Calculated properties

PBEsol on HSE06 geometries run on β-silicon nitride (space group P63/m, hexagonal), complex formed by a B substitutional on Si and a C substitutional on Si, charge +1, spin 1, about Cs symmetry (remark: such values missed their lab check; not corrected for spin contamination) finished: zero-field splitting D (spin-spin part only) = 29592 MHz, size of the zero-field splitting E (spin-spin part only) = 192 MHz